Computed values

With GGA-PBEsol, we obtain for P migration by the interstitial mechanism in Si2N2O (Cmc21) (path: the lowest for long-range travel along one line, charge +1) (remark: not checked against measurements) a ΔP_min, lowest principal value of the transition-state elastic dipole tensor less the orientational average of the ground-state one (P > 0 for expansion) of -6.0 eV, an intermediate principal value of the saddle-point elastic dipole tensor relative to the orientation-averaged ground state (positive = expansive) of 0.7 eV and a highest principal value of the activation elastic dipole tensor (saddle point minus orientation-averaged ground state, positive for expansion) of 6.1 eV.